Computed values

| Compound | Space group | Functional | Result |
|---|---|---|---|
| Cu13 Pd2 | P1̄, #2 | r2SCAN meta-GGA | first-neighbor distance r(Cu–Cu) 2.50 Å; NN Pd–Cu separation 2.56 Å |
| Li4TlF7 | F-43m | r2SCAN meta-GGA | NN Li–F separation 1.84 Å; NN Tl–F separation 2.18 Å |
| O1 Se3 Sn4 | Pmn2₁, #31 | r2SCAN+rVV10 | NN Sn–O separation 2.10 Å; NN Sn–Se separation 2.68 Å |
| Ni2 Sb1 Zr1 | P6₃/mmc, #194 | r2SCAN meta-GGA | NN Ni–Sb separation 2.55 Å; NN Ni–Zr separation 2.74 Å |
| Nd1 Rb1 Se4 Si1 | P2₁/m, #11 | r2SCAN+rVV10 | NN Si–Se separation 2.24 Å; NN Nd–Se separation 2.98 Å; NN Rb–Se separation 3.40 Å |
| Ba2 Ge3 Zn6 | P6̄2m, #189 | r2SCAN meta-GGA | first-neighbor distance r(Zn–Zn) 2.50 Å; NN Zn–Ge separation 2.55 Å; NN Ba–Ge separation 3.36 Å |
| RbP7 | Pbcm | r2SCAN+rVV10 | first-neighbor distance r(P–P) 2.14 Å; NN Rb–P separation 3.51 Å |
| Ba5 Ca4 | I4/mmm, #139 | r2SCAN meta-GGA | first-neighbor distance r(Ca–Ca) 3.92 Å; NN Ba–Ca separation 4.10 Å |